Within DFT-r2SCAN, Y2RuPd (Fm-3m) is found to have a L* of 77, an a* (CIELAB colour) of 2, a colour coordinate b* of 11 and a CIELAB chroma C* of 11.
Sn<sub>2</sub>PtSr<sub>3</sub> (Pnma) was studied in DFT-r2SCAN, where its N(E<sub>F</sub>) with SOC equals 0.74 per eV per atom.
Within DFT-r2SCAN, ScCa<sub>2</sub>SbO<sub>6</sub> (P2<sub>1</sub>/m) is found to have an energy above the convex hull of 31 meV atom⁻¹, an atomisation energy per atom of 5.71 eV/atom, a mass density of 4.66 g cm⁻³ and a formation enthalpy with spin-orbit coupling of -2.931 eV/atom.
Within DFT-r2SCAN, Ga<sub>4</sub>PdIrY<sub>2</sub> (Amm2) is found to have an incompressibility of 110 GPa.
Within r²SCAN with spin–orbit coupling, BaBiVO5 (P-1) is found to have a VB spin splitting of 0.00 meV, a coefficient α of the SOC-induced valence-band spin splitting of 0.00 eV Å, a conduction band spin-splitting energy of 0.00 meV and a linear spin-splitting coefficient of the conduction band of 0.00 eV Å.
La<sub>4</sub>PNTe<sub>2</sub> (P2/m) was studied in r²SCAN+rVV10, where its distance between the nearest lanthanum and nitrogen atoms equals 2.71 Å, its distance between the nearest lanthanum and phosphorus atoms equals 2.92 Å and its distance between the nearest lanthanum and tellurium atoms equals 3.19 Å.
Within DFT-r2SCAN, SrLa2IrO6 (P21/c) is found to have a linear pressure coefficient of E<sub>g</sub> of -0.7 meV/GPa, a calculated derivative of the band gap with respect to ln V of 0.09 eV, a calculated derivative of the smallest direct gap with respect to ln V of -0.24 eV, a logarithmic volume derivative of the magnetic moment of 0.23 and a bulk modulus of 135 GPa.
Within r²SCAN+rVV10, CuTe<sub>2</sub>Cl (P2<sub>1</sub>/c) is found to have a bulk modulus divided by modulus of rigidity of 1.78, a longitudinal wave velocity of 2.71 km/s, a transverse acoustic velocity of 1.54 km/s, an average sound speed v<sub>avg</sub> of 1.71 km/s, a Θ<sub>D</sub> of 169 K and a theoretical minimum κ<sub>L</sub> of 0.36 W/m-K.